DFT results

r2SCAN+rVV10 run on ZrO2:Zn (Pca2₁, 3.12% cation-site substitution, 1.56% of O sites vacant for charge balance), (111) film, biaxial strain ε = +2%, one Zr31ZnO63 quasirandom cell, lowest-lying unconstrained +P to −P path found, 32 f.u. (remark: not checked against measurements) finished: ferroelectric switching barrier = 9.9 meV per formula unit
ωB97X-D3(BJ) run on intermediate of the gas-phase protolysis Ru(C2H5)Cp(CO)2 + H2O2 → Ru(OOH)Cp(CO)2 + C2H6, singlet, in which the incoming O or N is bound to a CO's carbon finished: Ru–C distance (bond broken in the reaction) = 2.62 angstrom, Mayer bond order of the Ru–C bond broken in the reaction = 0.24, H–O distance (bond broken in the reaction) = 2.91 angstrom, Mayer bond order of the H–O bond broken in the reaction = 0.00, d(Ru–O) for the bond formed by the reaction = 2.88 angstrom, MBO(Ru–O) for the bond formed during the reaction = 0.04
r2SCAN+rVV10 run on shorted parallel-plate capacitor made of (0001)-oriented WZ Ga0.67Sc0.33N and (111)-oriented, titanium-terminated TiC electrodes, single-domain film 8 cation planes thick, less abundant cation ordered in zigzag chains, TiC in the rock-salt structure strained to match the film (remark: not checked against measurements; the electrode is strained by up to 6.3%; an interface reacted) finished: polarisation along the film normal at mid-thickness as a proportion of its bulk value = 99 %
r2SCAN run on amorphous In-Ga-Zn oxide (In:Ga:Zn = 1:4:1), O atom (bonded to 1 In, 1 Ga and 1 Zn; 2.67 Å from the defect) at an O vacancy holding one H (charge -1; as H on metal; the missing O was bonded to 3 Ga; nearest metals Ga at 1.6 Å, Ga at 1.7 Å, Ga at 2.1 Å, Ga at 3.4 Å and Ga at 3.5 Å) (remark: not checked against measurements; a learned potential made the glass; metals trap two of the electrons, and in HSE06 such forms are almost never as stable as charge +1; without the cell's charged background, about 0.2 eV higher per unit of positive charge; with the core hole its sign may differ) finished: O 1s XPS binding energy shift (initial-state approximation) referenced to the mean of all O sites in the defect-free film = -0.68 eV, O 1s binding energy shift without final-state effects, relative to the same atom in the absence of the defect = -0.14 eV
harmonic transition-state theory on optB88-vdW//rev-vdW-DF2 run on H transfer from adsorbed CH3CH2CH2CH3 to the Si/Ti-terminated C54-TiSi2(131) surface (unit cell with a < b < c) to give CH3CH2CH2CH2* and H* (remark: the same calculation in rev-vdW-DF2 missed its lab check on barriers; the barrier may be too low, as DFT didn't follow the whole path) finished: log10 of the forward rate constant in s⁻¹ at 200 °C = 5.2, log10 of the forward rate constant in s⁻¹ at 300 °C = 6.5, log10 of the forward rate constant in s⁻¹ at 400 °C = 7.4, log10 of the reverse rate constant in s⁻¹ at 300 °C, per site at unit coverages = 8.2, log10 of the reactive sticking probability at 300 °C = -3.5
r2SCAN with HSE06 band edges run on ordered Ga0.125Al0.875N (Cm), interstitial Li, chemically ordered alloy, growth conditions giving the lowest formation energy, Δμ(Li) = -0.55 eV with respect to elemental Li (remark: a lower state may be missing; not checked against measurements) finished: energy of formation for net charge +1 with the electron chemical potential at the VBM = -0.94 eV, energy of formation for net charge -1 with the electron chemical potential at the VBM = 9.65 eV, formation energy with the Fermi level at midgap = 1.68 eV
RPBE ΔSCF on r2SCAN+rVV10 geometries run on bare Cu(111), C atom (bonded to 2 H, N and C) of intact adsorbed AlH3(NEtMe2), coverage 1.14 per nm² (remark: its lab check passed, but had no case like this; at best metastable, as a reacted form is lower; the hole is probably overscreened in this small cell) finished: binding energy of the C 1s photoemission line (zero at the Fermi level, calibrated using one measured line) = 286.28 eV
RPBE on r2SCAN geometries run on β-Si3N4(0001) (6.0 NH2, 6.0 NH per nm²) after NH2 → Cl exchange at 6.0 per nm², one impact of a neutral 25 eV Ar atom, θi = 0°, b = 0.08 Å from H at +0.7 Å and 0.49 Å from N at −0.1 Å relative to the top, T_slab = 0 K (remark: not checked against measurements; one trajectory, not a mean) finished: energy of the relaxed post-impact slab and all outgoing species at rest, relative to the initial slab plus the isolated projectile = 1.88 eV
LAK on r2SCAN geometries run on amorphous ternary oxide containing gallium and zinc in a mole ratio of 2 to 1, Zn atom (bonded to 4 O at 1.92 to 2.06 Å), non-defective cell, melt-quench realization 7 (remark: such values missed their lab check; a learned potential made the glass) finished: nuclear quadrupole coupling constant C_Q of ⁶⁷Zn = 17.0 MHz
rev-vdW-DF2 run on antiparallel bilayer of GaSe-type AlSe on GaSe in AbbA CbbC stacking, stacking written from the bottom layer up, anion sites capitalized, lattice mismatch fully accommodated by strain (remark: not checked against measurements) finished: valence band maximum with respect to the top-surface vacuum level = -5.684 eV, conduction band edge Ec relative to the vacuum level on the upper side = -4.123 eV
RPBE run on tungsten diffusing through bulk ruthenium (remark: the same calculation in r2SCAN missed its lab check) finished: E(substitutional W) − E(most stable W state there) = 0.00 eV, substitutional tungsten–ruthenium vacancy pair energy relative to the most stable tungsten state there = 2.64 eV
r2SCAN run on a-In–Ga–Zn–O with cation ratio In:Ga:Zn = 3:2:1, O atom (bonded to 2 Ga and 1 Zn; to 1 In, 2 Ga and 1 Zn without the defect; 3.04 Å from the defect) at interstitial H (charge -1; as a hydroxyl; nearest metals Ga at 2.4 Å, In at 2.8 Å, In at 3.0 Å, In at 3.2 Å and Ga at 3.2 Å) (remark: not checked against measurements; a learned potential made the glass; it may ionize in a larger cell; metals trap two of the electrons, and in HSE06 such forms are almost never as stable as charge +1; includes a lasting rearrangement of the glass; without the cell's charged background, about 0.2 eV higher per unit of positive charge; with the core hole its sign may differ) finished: O 1s XPS binding energy shift (initial-state approximation) referenced to the mean of all O sites in the defect-free film = 0.33 eV, O 1s binding energy shift without final-state effects, relative to the same atom in the absence of the defect = -0.10 eV